DFT results

Within HSE06 ΔSCF on r²SCAN geometries, a Zn atom (neighbours O at 1.98, 2.00 and 2.00 Å; H at 1.66 Å; nearest metal Zn at 2.66 Å; 1.66 Å from the defect) at an O vacancy holding two H (charge +2; as one H on metal and a hydroxyl; the missing O was bonded to 1 Ga and 3 Zn; nearest metals Zn at 1.8 Å, Zn at 1.9 Å, Zn at 2.7 Å, Ga at 3.1 Å and In at 3.4 Å) in InGaZnO4 with an amorphous structure (remark: not checked against measurements; a learned potential made the glass; without the cell's charged background, about 0.2 eV higher per unit of positive charge) is found to have a Zn 2p binding energy relative to the average for zinc in the defect-free film of 0.45 eV.
Within LAK ΔSCF on r²SCAN geometries, a Zn atom (neighbours O at 1.95, 2.05 and 2.15 Å; H at 1.56 Å; nearest metal Ga at 3.05 Å; 1.56 Å from the defect) at an O vacancy holding two H (charge 0; as two H on metals; the missing O was bonded to 2 Ga and 2 Zn; nearest metals Ga at 1.9 Å, Zn at 2.3 Å, Zn at 2.7 Å, Zn at 3.0 Å and Ga at 3.0 Å) in a-Ga-Zn-O (cation ratio Ga:Zn = 1:1) (remark: not checked against measurements; a learned potential made the glass) is found to have a Zn 2p binding energy relative to the average for zinc in the defect-free film of -0.13 eV.
Within HSE06 ΔSCF on r²SCAN geometries, a Zn atom (neighbours O at 1.90, 1.94 and 2.08 Å; H at 1.72 Å; nearest metal In at 2.84 Å; 1.72 Å from the defect) at an O vacancy holding two H (charge 0; as two H on metals; the missing O was bonded to 1 In, 1 Ga and 1 Zn; nearest metals Ga at 2.2 Å, Zn at 2.2 Å, In at 2.3 Å, Zn at 3.3 Å and Zn at 3.5 Å) in amorphous In-Ga-Zn-O (In:Ga:Zn = 1:3:6) (remark: not checked against measurements; a learned potential made the glass) is found to have a Zn 2p binding energy relative to the average for zinc in the defect-free film of 0.23 eV.
A Zn atom (neighbours O at 2.02, 2.03 and 2.06 Å; H at 1.63 Å; nearest metal Zn at 2.97 Å; 1.63 Å from the defect) at interstitial H (charge -1; as H on metal; nearest metals Zn at 1.6 Å, Ga at 1.8 Å, In at 3.0 Å, Zn at 3.5 Å and In at 3.5 Å) in amorphous In-Ga-Zn-O (In:Ga:Zn = 2:1:2) was studied in r²SCAN ΔSCF (remark: not checked against measurements; a learned potential made the glass; usually not the lowest form at this charge; includes a lasting rearrangement of the glass; without the cell's charged background, about 0.2 eV higher per unit of positive charge), where its Zn 2p binding energy relative to the average for zinc in the defect-free film equals 0.35 eV.